First-principles data

crystal & space group & case & method & remark & result \\
\hline
HfS2Br2 & P-1 & - & r2SCAN+D3(BJ) & doubtful & electron effective mass 2.43 m_e \\
SnPbGe2Te6 & P312 & - & rVV10 & - & density of states within about 0.2 eV of the Fermi level 0.474 states/eV per atom \\
KAuSeS & Pmc21 & - & DFT (PBEsol) & - & formation energy -0.59 eV/atom \\
K2MoOBr5 & I4mm & - & DFT (PBEsol) & - & lowest optical phonon at the zone centre (negative if imaginary) -32.67 cm⁻¹ \\
Sn3GeO8 & P-4m2 & - & DFT (PBEsol) & - & volume 13.0 Å³/atom \\
Cd2Zn4SeS5 & P1 & uniaxial [001] strain of +2% & PBEsol+D3 & - & volume 20.9 Å³/atom \\
ScZrSi2As2 & P4mm & - & HSE12s & - & density of states within about 0.4 eV of the Fermi level 0.413 states/eV per atom \\
Y4Se3O4 & Amm2 & - & MACE-MPA-0 (machine-learned potential) & without LO-TO splitting & highest zone-center phonon 471 cm-1 \\
Ni2CuAl3 & P-3m1 & - & HSE06 hybrid DFT & without LO-TO splitting & highest zone-center phonon 336 cm-1 \\
magnesium carbodiimide & R-3m & - & GLLB-SC & - & calculated band gap 6.24 eV \\
AgTaO3 & C2/m & +0.8% biaxial strain in the (010) plane & DFT (PBEsol) & - & lowest optical phonon at the zone centre (negative if imaginary) 39.61 cm⁻¹; mean electronic relative permittivity 5.138; long-wavelength refractive index (mean over directions) 2.267 \\
CaRh2TlSn & I4mm & at 5 GPa & optB86b-vdW & - & calculated band gap 0.00 eV \\
CuAu-I-type PtMn & - & uniaxial [001] strain of +0.8% & r2SCAN+rVV10 & - & magnetic moment 0.00 μB/atom \\
Ba2MoCuN & P4/mmm & - & HSEsol & - & calculated band gap 0.00 eV \\
Mg2CdHgSSe3 & Amm2 & - & DD-PBE0 & - & calculated band gap 2.05 eV \\
indium gallium zinc oxide & R3m & (0001)-plane biaxial strain: +1% & DFT (PBEsol) & without LO-TO splitting & highest zone-center phonon 625 cm-1 \\